Calculated properties

formula	space group	functional	result
MnAg2BaBr8	P-1	r²SCAN+U+rVV10 shifted to the HSE06 gap	index of refraction at 34° to the a-axis for a wavelength of 589 nm 1.19; n at 589 nm along the indicatrix axis 46° from the crystallographic c axis 1.63; refractive index at 589 nm in a direction 35° from the b axis 2.66
GeSb2Se4	R3m	r²SCAN+rVV10 shifted to the HSE06 gap	n⊥c (λ = 589 nm) 5.21; real part of the refractive index for E ∥ c at 589 nm 5.88
MnLiNaCl4	Imma	r²SCAN+U shifted to the HSE06 gap	na(589 nm) 1.68; b-axis refractive index at 589 nm 1.70; real part of the refractive index for E ∥ c at 589 nm 1.70
Pu3MgBa4O12	C2/m	r²SCAN shifted to the HSE06 gap	na(589 nm) 2.09; b-axis refractive index at 589 nm 2.39; n(589 nm, E ⊥ ab) 2.41
AgLaSrS3	C2/m	r²SCAN+rVV10 shifted to the HSE06 gap	refractive index at 589 nm for light polarized almost perpendicular to the bc plane 2.57; n at 589 nm along the indicatrix axis 4° from the crystallographic c axis 2.63; b-axis refractive index at 589 nm 2.67
Ba4PHS2	Imma	r²SCAN+rVV10 shifted to the HSE06 gap	na(589 nm) 2.43; b-axis refractive index at 589 nm 2.52; real part of the refractive index for E ∥ c at 589 nm 2.74
C12H14Cl2I4N2Pb	P21/c	r²SCAN shifted to the HSE06 gap+SOC	b-axis refractive index at 589 nm 2.15; index of refraction at 9° to the a-axis for a wavelength of 589 nm 2.22; refractive index n for 589 nm light polarised almost normal to the a–b plane 2.31
RhAsP	P21/c	r²SCAN shifted to the HSE06 gap	b-axis refractive index at 589 nm 4.59; index of refraction at 17° to the a-axis for a wavelength of 589 nm 4.57; n at 589 nm along the indicatrix axis 40° from the crystallographic c axis 5.04
Cu2FrCl3	Cmcm	r²SCAN+rVV10 shifted to the HSE06 gap	na(589 nm) 1.86; b-axis refractive index at 589 nm 1.85; real part of the refractive index for E ∥ c at 589 nm 1.88
ZrAg2Te3	C2/m	r²SCAN+rVV10 shifted to the HSE06 gap	b-axis refractive index at 589 nm 3.68; n at 589 nm along the indicatrix axis 45° from the crystallographic c axis 3.78; index of refraction at 42° to the a-axis for a wavelength of 589 nm 4.32
SnPdSe4	C2/m	r²SCAN+rVV10 shifted to the HSE06 gap	index of refraction at 5° to the a-axis for a wavelength of 589 nm 3.56; b-axis refractive index at 589 nm 4.32; refractive index n for 589 nm light polarised almost normal to the a–b plane 4.31
HfRh2Sr4O9	P321	r²SCAN shifted to the HSE06 gap	n⊥c (λ = 589 nm) 2.05; real part of the refractive index for E ∥ c at 589 nm 2.27